Calculated properties

triclinic Si3Ge2Sn (space group P1), point defect V_Si (q = 0) (site 4 of 6), 48-atom cell by HSE06 hybrid DFT → theoretical occupied-unoccupied gap 0.000 eV
monoclinic In7P3AsSb3 (space group Cm), point defect Ge_P (site 2 of 3), 1 in 9 by DFT (PBEsol) → theoretical occupied-unoccupied gap 0.000 eV
trigonal Mo4S5Se3 (space group P3m1), point defect Sb_S (site 1 of 5), 20% Sb by r2SCAN meta-GGA → theoretical occupied-unoccupied gap 0.000 eV
MgZnBi, two-dimensional crystal by DFT-LDA → theoretical occupied-unoccupied gap 0.000 eV
tetragonal VGeO4 (space group I-4), neutral vanadium interstitial, 30-atom cell by HISS → theoretical occupied-unoccupied gap 1.812 eV, net magnetic moment of the simulation cell (spin only) 10 μB, maximum site-projected spin moment 2.422 μB
Ti4AlN3 MAX phase, point defect P_N (site 2 of 2), 4.17% P by HISS → theoretical occupied-unoccupied gap 0.000 eV
tetragonal Ga3Al3N4P2 (space group P-4m2), point defect Se_P, 1 in 8 by HSE06 hybrid DFT → theoretical occupied-unoccupied gap 0.000 eV
Ba3Fe3Si2TaO14 (space group P321), neutral Si interstitial, 46-atom cell by BEEF-vdW (remark: not the ground state) → theoretical occupied-unoccupied gap 0.000 eV
trigonal SrRu2O6 (space group P-31m), point defect C_O, 16.7% C by r2SCAN meta-GGA (remark: doubtful: the cells may be in different spin or electronic states, so their differences needn't come from the stated change) → theoretical occupied-unoccupied gap 0.000 eV
monoclinic InGa6As6Sb (space group Cm), point defect In_Ga (q = 0) (site 1 of 6), 42-atom cell by r2SCAN+rVV10 → theoretical occupied-unoccupied gap 0.000 eV
rhombohedral Zn4S3Te (space group R3m), point defect V_Zn (q = 0) (site 4 of 4), 32-atom cell by PBEsol+D3(BJ) → theoretical occupied-unoccupied gap 0.000 eV
tetragonal KAgF4 (potassium tetrafluoroargentate(III)) (space group I4/mcm), point defect Hg_Ag, 1 in 4 by DD-RSH-CAM → theoretical occupied-unoccupied gap 6.207 eV, net magnetic moment of the simulation cell (spin only) 1 μB, maximum site-projected spin moment 0.276 μB